Within GFN1-xTB (tight binding), Ga4P3N [Cm] (+1.2% biaxial strain in the (010) plane) is found to have a ΔE vs. the undeformed cell of 2.609 meV atom⁻¹ and a mean in-plane stress σ∥ (positive = tensile) of 1.700 GPa.